Computed values

Br3ClCs2Pt in Amm2 / r2SCAN+rVV10 / absolute value of the nuclear quadrupole coupling constant of chlorine: 37.9 MHz / highest nuclear quadrupole resonance frequency of chlorine: 19.0 MHz
Ga3GeIr4La2 in P-4m2 / DFT (r2SCAN) / absolute value of the nuclear quadrupole coupling constant of germanium: 12.8 MHz / highest nuclear quadrupole resonance frequency of germanium: 2.14 MHz
NbPdAl2 in P4/mmm / DFT (r2SCAN) / absolute value of the nuclear quadrupole coupling constant of palladium: 88.8 MHz / highest nuclear quadrupole resonance frequency of palladium: 26.6 MHz / Al-site Vzz: -1.03 ×10²¹ V/m² / Al quadrupolar asymmetry parameter ηQ: 0.00 / absolute value of the nuclear quadrupole coupling constant of aluminum: 3.65 MHz / highest nuclear quadrupole resonance frequency of aluminum: 1.09 MHz
Ba6P3ICl2 in C2/m / r2SCAN+rVV10 / absolute value of the nuclear quadrupole coupling constant of chlorine: 1.15 MHz / highest nuclear quadrupole resonance frequency of chlorine: 0.596 MHz
CoCuMg6O8 in P4/mmm / r2SCAN+U / absolute value of the nuclear quadrupole coupling constant of cobalt: 106 MHz / highest nuclear quadrupole resonance frequency of cobalt: 22.7 MHz
InPd2Zn in P4/mmm / DFT (r2SCAN) / absolute value of the nuclear quadrupole coupling constant of zinc: 0.462 MHz / highest nuclear quadrupole resonance frequency of zinc: 0.139 MHz / In-site Vzz: -4.17 ×10²¹ V/m² / In quadrupolar asymmetry parameter ηQ: 0.00 / absolute value of the nuclear quadrupole coupling constant of indium: 77.8 MHz / highest nuclear quadrupole resonance frequency of indium: 13.0 MHz
AlOSc2Y in P4/mmm / DFT (r2SCAN) / absolute value of the nuclear quadrupole coupling constant of oxygen: 0.312 MHz / highest nuclear quadrupole resonance frequency of oxygen: 0.094 MHz
BiO6Sr2V in Cmc2_1 / DFT (r2SCAN) / absolute value of the nuclear quadrupole coupling constant of bismuth: 319 MHz / highest nuclear quadrupole resonance frequency of bismuth: 52.6 MHz / V-site Vzz: -3.07 ×10²¹ V/m² / V quadrupolar asymmetry parameter ηQ: 0.51 / absolute value of the nuclear quadrupole coupling constant of vanadium: 3.86 MHz / highest nuclear quadrupole resonance frequency of vanadium: 0.804 MHz
Mn2PdTe6 in P-31m / r2SCAN+rVV10 / absolute value of the nuclear quadrupole coupling constant of palladium: 12.6 MHz / highest nuclear quadrupole resonance frequency of palladium: 3.78 MHz / Te-site Vzz: 16.8 ×10²¹ V/m² / Te quadrupolar asymmetry parameter ηQ: 0.32
Y4C2TeS in P-6m2 / DFT (r2SCAN) / absolute value of the nuclear quadrupole coupling constant of sulfur: 1.68 MHz / highest nuclear quadrupole resonance frequency of sulfur: 0.842 MHz
CuMgSc in P-62m / DFT (r2SCAN) / absolute value of the nuclear quadrupole coupling constant of magnesium: 1.55 MHz / highest nuclear quadrupole resonance frequency of magnesium: 0.436 MHz
BiCoSc3 in P2_1/m / DFT (r2SCAN) / absolute value of the nuclear quadrupole coupling constant of bismuth: 146 MHz / highest nuclear quadrupole resonance frequency of bismuth: 22.3 MHz
CuS2 in Pnnm / DFT (r2SCAN) / absolute value of the nuclear quadrupole coupling constant of sulfur: 30.4 MHz / highest nuclear quadrupole resonance frequency of sulfur: 15.3 MHz
I8K3Na3V in R-3m / r2SCAN+U+rVV10 / absolute value of the nuclear quadrupole coupling constant of sodium: 0.522 MHz / highest nuclear quadrupole resonance frequency of sodium: 0.270 MHz / V-site Vzz: 0.101 ×10²¹ V/m² / V quadrupolar asymmetry parameter ηQ: 0.00 / absolute value of the nuclear quadrupole coupling constant of vanadium: 0.127 MHz / highest nuclear quadrupole resonance frequency of vanadium: 0.027 MHz
CrGeMn2N in P-4m2 / DFT (r2SCAN) / absolute value of the nuclear quadrupole coupling constant of manganese: 60.7 MHz / highest nuclear quadrupole resonance frequency of manganese: 17.9 MHz / Ge-site Vzz: -0.47 ×10²¹ V/m² / Ge quadrupolar asymmetry parameter ηQ: 0.00 / absolute value of the nuclear quadrupole coupling constant of germanium: 2.22 MHz / highest nuclear quadrupole resonance frequency of germanium: 0.370 MHz
PbFCl-type ClEuO in P4/nmm / DFT (r2SCAN) / absolute value of the nuclear quadrupole coupling constant of chlorine: 2.72 MHz / highest nuclear quadrupole resonance frequency of chlorine: 1.36 MHz
Ca2PdAg6 in C2/m / DFT (r2SCAN) / absolute value of the nuclear quadrupole coupling constant of palladium: 247 MHz / highest nuclear quadrupole resonance frequency of palladium: 69.4 MHz
InRuScY in P4mm / DFT (r2SCAN) / absolute value of the nuclear quadrupole coupling constant of indium: 86.6 MHz / highest nuclear quadrupole resonance frequency of indium: 14.4 MHz
HfSn2Zr2 in P4/mbm / DFT (r2SCAN) / absolute value of the nuclear quadrupole coupling constant of zirconium: 4.07 MHz / highest nuclear quadrupole resonance frequency of zirconium: 1.21 MHz / Sn-site Vzz: 9.10 ×10²¹ V/m² / Sn quadrupolar asymmetry parameter ηQ: 0.41
Zr2FePdCu2In2 in P-4m2 / DFT (r2SCAN) / absolute value of the nuclear quadrupole coupling constant of indium: 34.2 MHz / highest nuclear quadrupole resonance frequency of indium: 5.62 MHz
MoNb2Rh9 in P4/mmm / DFT (r2SCAN) / absolute value of the nuclear quadrupole coupling constant of molybdenum: 0.148 MHz / highest nuclear quadrupole resonance frequency of molybdenum: 0.044 MHz
Mg2GaAs in R-3m / DFT (r2SCAN) / absolute value of the nuclear quadrupole coupling constant of arsenic: 26.2 MHz / highest nuclear quadrupole resonance frequency of arsenic: 13.1 MHz
BaGaNiSr in R3m / r2SCAN+rVV10 / absolute value of the nuclear quadrupole coupling constant of strontium: 12.7 MHz / highest nuclear quadrupole resonance frequency of strontium: 2.12 MHz / Ni-site Vzz: 3.41 ×10²¹ V/m² / Ni quadrupolar asymmetry parameter ηQ: 0.00 / absolute value of the nuclear quadrupole coupling constant of nickel: 13.3 MHz / highest nuclear quadrupole resonance frequency of nickel: 6.67 MHz
BFeH2O10P2Sr in C2/c / r2SCAN+U / absolute value of the nuclear quadrupole coupling constant of boron: 0.439 MHz / highest nuclear quadrupole resonance frequency of boron: 0.251 MHz / P-site Vzz: 3.62 ×10²¹ V/m² / P quadrupolar asymmetry parameter ηQ: 0.94